Calculated properties

BLYP run on Cs2CrF6(110) in No. 225, thickness t = 6.3 Å finished: net spin moment = 0.22 Bohr magnetons per atom